Calculated properties

Within r2SCAN meta-GGA, Hf$_2$N$_2$Se (Immm, orthorhombic) (remark: doubtful) is found to have an electron effective mass m* of 0.45 m0. BaSrYAsO$_6$ (F$\bar{4}$3m, cubic) was studied in r2SCAN meta-GGA, where its electron effective mass m* equals 0.51 m0. Within LAK, Ca2GaIO6 (R3) is found to have an electron effective mass m* of 0.92 m0. Within r2SCAN meta-GGA, MnGa$_2$S$_2$Se$_2$ (P1, triclinic) is found to have an electron effective mass m* of 0.74 m0. Within r2SCAN+D3(BJ), TlSiS$_3$ (P$\bar{3}$1m, trigonal) is found to have an electron effective mass m* of 0.18 m0. Zn$_2$PCl$_2$ (C2/m, monoclinic) was studied in DFT-LDA, where its electron effective mass m* equals 0.36 m0. ordered PbSbO$_2$Br$_{0.5}$Cl$_{0.5}$ (Amm2, orthorhombic) was studied in BEEF-vdW, where its electron effective mass m* equals 0.34 m0. Within HSE06 hybrid DFT, Al$_6$Si$_5$ (R$\bar{3}$c, rhombohedral) is found to have an electron effective mass m* of 0.27 m0. Within DFT-LDA, ordered Mg$_{0.25}$Hg$_{0.75}$S (P$\bar{4}$3m, cubic) (remark: doubtful: the gap is so narrow that the bands may be inverted) is found to have an electron effective mass m* of 0.04 m0. Within r2SCAN meta-GGA, Zn3InAlSeS5 (R3) is found to have an electron effective mass m* of 0.25 m0. CdSiBr$_6$ (R$\bar{3}$, rhombohedral) was studied in DFT-LDA, where its electron effective mass m* equals 0.28 m0. Ca$_2$Ge$_3$O$_8$ (C2/m, monoclinic) was studied in r2SCAN meta-GGA, where its electron effective mass m* equals 0.39 m0. Within DFT (PBEsol), NaAg$_4$Cl$_5$ (I4/mmm, tetragonal) is found to have an electron effective mass m* of 0.28 m0. Within r2SCAN meta-GGA, wolframite-type gallium niobate is found to have an electron effective mass m* of 1.08 m0. Within vdW-DF, SrIn2PbCl6 (R3) is found to have an electron effective mass m* of 1.28 m0. Within DFT (PBEsol), KAgCu$_2$Br$_4$ (I222, orthorhombic) is found to have an electron effective mass m* of 0.46 m0. BGa$_2$As$_2$Sb (P3m1, trigonal) was studied in DFT (PBEsol), where its electron effective mass m* equals 0.20 m0. Within mBEEF, Cs2PdSe2 (Immm) is found to have an electron effective mass m* of 1.04 m0. Within rev-vdW-DF2, ordered Ba$_{1.5}$Sr$_{0.5}$PbS$_4$ (C2, monoclinic) (remark: doubtful) is found to have an electron effective mass m* of 0.68 m0. Within r2SCAN+D3(BJ), BAl2PAs2 (I-4m2) is found to have an electron effective mass m* of 0.37 m0. CaMg$_2$AsP (P3m1, trigonal) (periodic 1/1 multilayer) was studied in r2SCAN meta-GGA, where its electron effective mass m* equals 0.40 m0. Rb$_2$LiAlH$_6$ (P$\bar{3}$m1, trigonal) was studied in TASK, where its electron effective mass m* equals 0.49 m0. Within rVV10, ordered InSe$_{0.5}$S$_{2.5}$ (P1, triclinic) is found to have an electron effective mass m* of 0.39 m0. Within mTASK, Ga2SiTe (I-42d) is found to have an electron effective mass m* of 0.18 m0.